DFT results

Ga4Zn3Ba (P4/mmm) / r²SCAN / density of states at the Fermi level: 0.36 per eV per atom
La2Pd2SiAs (P-6m2) / r²SCAN / density of states at the Fermi level: 0.41 per eV per atom
La3SiTe2 (Immm) / r2SCAN+rVV10 / density of states at the Fermi level: 0.37 per eV per atom
Al5ZnS8 (F-43m) / r²SCAN / density of states at the Fermi level: 0.17 per eV per atom
Pt4Sc7Y3 (C2/m) / r²SCAN / density of states at the Fermi level: 1.14 per eV per atom
AlGa2Zn9 (P4/mmm) / r²SCAN / density of states at the Fermi level: 0.30 per eV per atom
GaAuPd4 (Cmmm) / r²SCAN / density of states at the Fermi level: 0.36 per eV per atom
VCs6As4 (P63mc) / r2SCAN+rVV10 / density of states at the Fermi level: 0.65 per eV per atom
Au2Zr (P6/mmm) / r²SCAN / density of states at the Fermi level: 0.55 per eV per atom
Cu4PdSc (F-43m) / r²SCAN / density of states at the Fermi level: 0.70 per eV per atom
Ga8Ni3Ba3 (Immm) / r²SCAN / density of states at the Fermi level: 0.34 per eV per atom
Mg23La6C (Fm-3m) / r²SCAN / density of states at the Fermi level: 0.75 per eV per atom
Ni12AlSn3 (P4/mmm) / r²SCAN / density of states at the Fermi level: 0.51 per eV per atom
Np2RhCs2Se6 (P-1) / r2SCAN+rVV10 / density of states at the Fermi level: 0.23 per eV per atom
PtPdHf (I4mm) / r²SCAN / density of states at the Fermi level: 0.53 per eV per atom
InAu3Mg2La3 (Amm2) / r²SCAN / density of states at the Fermi level: 0.70 per eV per atom
ZnCuV (Cmme) / r²SCAN / density of states at the Fermi level: 0.59 per eV per atom
GaPt9V2 (P4/mmm) / r²SCAN / density of states at the Fermi level: 0.60 per eV per atom
Pd9CrHf2 (P4/mmm) / r²SCAN / density of states at the Fermi level: 0.40 per eV per atom
Ga9Pt2Ba3 (Immm) / r²SCAN / density of states at the Fermi level: 0.38 per eV per atom
Al2Au8Si (Immm) / r²SCAN / density of states at the Fermi level: 0.27 per eV per atom
Sr2ScIr4Ge3 (P-4m2) / r²SCAN / density of states at the Fermi level: 0.42 per eV per atom
In3Ir2RhY3 (P-62m) / r²SCAN / density of states at the Fermi level: 0.61 per eV per atom
Ti4AgIn (Cmmm) / r²SCAN / density of states at the Fermi level: 0.58 per eV per atom